Computed values

Within r2SCAN+rVV10//rev-vdW-DF2, the step from cyclo[C(CCH3)CHCH(O)CHCH]* and O* (initial state) to cyclo[C(CCH2)CHCH(O)CHCH]* and OH* (final state) on the Ru(10-11) facet (remark: the same calculation in rev-vdW-DF2 missed its lab check) is found to have an activation barrier from the separately adsorbed reactants of 1.38 eV.
Within HSE06-D3(BJ) on r2SCAN+rVV10 geometries, a single HCl molecule on suspended graphene with one H-terminated nanopore (one six-atom ring missing, one H on each of 6 rim atoms) (remark: r2SCAN+rVV10 missed its lab check on the few such cases measured; partly strain, at r2SCAN+rVV10's lattice constant) is found to have an energy relative to the free gas (at the transition state for passing through) of 2.45 eV and a barrier to pass through the sheet from its physisorption well of 2.68 eV.
The point defect In_Co in CaF2-type CoSi2 was studied in DFT (PBEsol) (remark: not checked against measurements), where its relaxation volume equals 18.4 Å³, its slope of the formation energy with tensile biaxial strain in the (001) plane equals -174 meV/% and its slope of the formation energy with tensile strain under uniaxial stress along [100] equals -54 meV/%.
the gas-phase reaction Zn(acac)2(CO) → Zn(acac)2 + CO (acac: acetylacetonato) was studied in ωB97M-V//PBE0-D3(BJ) (remark: not checked against measurements; a ligand is only loosely held), where its bond dissociation enthalpy at 298 K equals 7.7 kJ/mol, its Gibbs energy of reaction at 298 K and 1 bar equals -20 kJ/mol, its Gibbs energy of reaction at 500 K and 1 bar equals -42 kJ/mol and its Gibbs energy of reaction at 700 K and 1 bar equals -64 kJ/mol.
Within rev-vdW-DF2, the band of the O-H stretch of hydrogen-bonded OH bonded to Si (the higher in wavenumber of 2 such; 2 modes per cell) on a-SiO2 with 4.1 surface OH sites per nm² (1.5 nm² cell) (remark: not checked against measurements; one small patch, and a learned potential made the glass) is found to have an infrared intensity (per cell, field normal to the surface) of 21 km/mol.
Within HSE06 on r2SCAN geometries, a Ga atom (neighbours O at 1.89, 1.97, 1.98 and 2.04 Å; H at 1.57 Å; nearest metal Zn at 2.67 Å; 1.57 Å from the defect) at interstitial H (charge -1; as H on metal; nearest metals Ga at 1.6 Å, In at 2.5 Å, In at 2.8 Å, In at 3.1 Å and Ga at 3.2 Å) in amorphous InGaZnO4 (remark: such values missed their lab check; a learned potential made the glass; usually not the lowest form at this charge) is found to have a quadrupole coupling C_Q of ⁷¹Ga of -28.2 MHz and a field-gradient asymmetry η of 0.53.
Within transition-state theory on ωB97M-V//r2SCAN+rVV10, the reaction O-H* + HfCp(NMe2)3 → O-Hf(C5H5)(NMe2)2* + HNMe2 (HfCp(NMe2)3 = (cyclopentadienyl)tris(dimethylamido)hafnium) at a full inhibitor layer of butanethiol (bound by BuSH + OH* → C4H9S* + H2O; 3.3 per nm²), less one molecule per cell, on amorphous HfO2 with 6.7 OH per nm² (1.19 nm² cell, gas at 10 Pa) (remark: not checked against measurements; an unconfirmed saddle; one patch of a glass that a learned potential made; with estimated vibrations) is found to have a Arrhenius activation energy of the reaction from the adsorbed state (250 °C) of 0.07 eV, a log10 of the rate constant of the reaction from the adsorbed state in s⁻¹ (250 °C) of 10.9, a log10 of the reverse rate constant in s⁻¹ (250 °C) of 12.3 and a log10 of the reaction probability per collision (250 °C) of -0.7.
an adlayer of atomic O on Sc/Si-terminated ScSi(010) (axes c < a < b) (1.16 nm² cell) was studied in harmonic free energies on optB88-vdW//rev-vdW-DF2 (remark: not checked against measurements; rough, and ignores reactions; a lower bound, as no denser layer was counted), where its equilibrium coverage (200 °C, under 10 Pa of O2) equals 16.3 per nm², its equilibrium coverage (300 °C, under 10 Pa of O2) equals 16.3 per nm² and its equilibrium coverage (400 °C, under 10 Pa of O2) equals 16.3 per nm².
Within RPBE//r2SCAN+rVV10, the etch step (*Si)3Si• + CH3Cl(g) → (*Si)3SiCl + CH3(g) (the dangling bond taking Cl from CH3Cl) on Si(111), with one F on each top Si atom (1.15 nm² cell) (remark: not checked against measurements) is found to have an adsorption energy before reaction (negative if bound) of 0.04 eV, a reaction energy (from the separated reactants to the separated products) of -0.17 eV, a reaction energy (from the separated reactants to the adsorbed products, before desorption) of -0.16 eV and a desorption energy of the gaseous product of -0.01 eV.
Within r2SCAN meta-GGA, a Zn atom (with a share of the trapped electrons; neighbours O at 1.94, 2.02 and 2.02 Å; nearest metal In at 2.66 Å; 1.62 Å from the defect) at an O vacancy (charge 0; the missing O was bonded to 1 In, 1 Ga and 2 Zn; nearest metals Zn at 1.6 Å, In at 1.9 Å, Zn at 2.3 Å, Ga at 2.5 Å and Zn at 3.2 Å) in In-Ga-Zn oxide (amorphous, 1:1:2 metal atomic ratio) (remark: such values missed their lab check; a learned potential made the glass; it may ionize in a larger cell; includes a lasting rearrangement of the glass; the sign means little, as η is near 1) is found to have a quadrupole coupling C_Q of ⁶⁷Zn of 14.4 MHz and a field-gradient asymmetry η of 0.94.
Cu Σ5 (001) twist GB (fcc) with H (most stable site, one solute atom per 0.64 nm²) was studied in r2SCAN meta-GGA, where its shortest H-Cu distance from the solute equals 1.71 Å, its Bader charge of the H solute equals -0.26 e and its Voronoi volume of the H solute equals 7.5 Å³.
The adsorbed product of the step OH* + EtSH → SEt* + H2O on (111) facet of MgO, hydroxylated to 13.1 bridging OH per nm² (coverage 1.09 per nm²) was studied in r2SCAN on r2SCAN+rVV10 geometries (remark: the product may have lower forms), where its shift of the vacuum level by the adsorbate (relative to the adsorbate-free surface) equals 1.18 eV.
Within PBEsol + harmonic transition-state theory on rescaled r2SCAN geometries and vibrations, nitrogen diffusing interstitially in Pd2Si (P-62m, #189) (in the slowest direction, within the (001) plane) (remark: not checked against measurements; one saddle of the network is mostly a move of host atoms, with an assumed prefactor) is found to have a log10 of the diffusivity in m²/s (100 °C) of -29.7, a log10 of the diffusivity in m²/s (400 °C) of -19.6, a log10 of the diffusivity in m²/s (800 °C) of -14.9, an activation energy of diffusion (Arrhenius slope at 400 °C) of 1.69 eV and a log10 of the diffusion prefactor D0 in m²/s (400 °C) of -6.9.
Within r2SCAN ΔSCF, an In atom (neighbours O at 2.13, 2.22, 2.25, 2.26 and 2.31 Å; H at 1.89 Å; nearest metal Zn at 3.15 Å; 1.89 Å from the defect) at interstitial H (charge -1; as H on metal; nearest metals In at 1.9 Å, In at 2.0 Å, In at 2.2 Å, Zn at 2.9 Å and In at 3.5 Å) in In-Ga-Zn oxide (amorphous, 5:1:6 metal atomic ratio) (remark: not checked against measurements; a learned potential made the glass; usually not the lowest form at this charge; includes a lasting rearrangement of the glass; without the cell's charged background, about 0.2 eV higher per unit of positive charge) is found to have a core-level In 3d binding-energy shift (relative to its element's mean in the defect-free film) of 0.13 eV.
Within r2SCAN+rVV10, the reaction O-H* + Ru(tmm)(CO)3 → O-Ru(CO)3(tmm·H)* (Ru(tmm)(CO)3 = tricarbonyl(trimethylenemethane)ruthenium) at a full inhibitor layer of (dimethylamino)trimethylsilane (bound by SiMe3(NMe2) + H* → SiC3H9* + C2H7N; 2.7 per nm²), less one molecule per cell, on a-Al2O3 slab with 7.2 surface OH per nm² (1.11 nm² cell) (remark: not checked against measurements; one patch of a glass that a learned potential made; the slab has a lower form) is found to have a transition-state energy (relative to the separated reactants) of 0.53 eV, an activation barrier (from the adsorbed state) of 1.27 eV, a shift of the transition-state energy by the inhibitor (inhibited less uninhibited surface, each at its best site) of 0.06 eV and a reaction energy (from the separated reactants to the adsorbed products) of -0.51 eV.
Within rev-vdW-DF2, the elementary step BNB* + * → BN* + B* on Ir(211) (remark: this method missed its lab check) is found to have an activation barrier from the adsorbed reactant of 1.23 eV.